Crystal	Space group	System	Theory	Remark	Result
RhCo	P4mm, no. 99	-	PET-OMat-S (machine-learned potential)	without LO-TO splitting	ω_max(Γ) 251 cm-1
Sr4ZnIn3	P4/mmm, no. 123	(110) surface plane, 8.3 Å thick film	SOGGA	-	work function φ 3.0 eV
UO2Br	Cmcm, no. 63	sheet, 1 ML	HSE06+D3(BJ)	-	net magnetic moment μ 0.2 Bohr magnetons per atom
SrMg6La5	-	(001) film, ~8 Å thick ({110} of the parent cubic lattice)	MVS	doubtful	electronic DOS in a window of about ±0.2 eV centered on the Fermi energy 1.132 states/eV per atom
V4Mo	-	(0001) film, ~9 Å thick ({111} of the parent cubic lattice)	HSE	-	calculated bandgap energy 0.0 eV
CdZn5S6	R3	neutral H interstitial, 24-atom cell	GGA-PBEsol	-	calculated largest energy gap near the Fermi level 1.247 eV; calculated ε(lowest unoccupied) − ε(highest occupied) 0.103 eV
Ba2ZnIn	Fm-3m, no. 225	(110) surface plane, 14.5 Å thick film	GGA-PBEsol	-	surface energy 0.5 J m-2
ZrPdSn	P63/mmc, no. 194	(10-10) surface plane, 12.1 Å thick film	r2SCAN+D3(BJ)	-	work function φ 4.8 eV
orthorhombic CuGeO3	Pmma, no. 51	sheet, 1 ML	rMS-RPBEl	not the ground state	electron affinity (EA) 5.4 eV
InAl3GaP3As2	Cm, no. 8	-	PET-MAD-S 1.6 (machine-learned potential)	-	E_f -0.6 eV atom⁻¹
Y2IrNi	P21/m	(100) surface, 5.2 Å film	GGA-PBEsol	-	work function φ 2.8 eV
BeZn2Te3	Imm2, no. 44	-	HSE	-	calculated bandgap energy 2.8 eV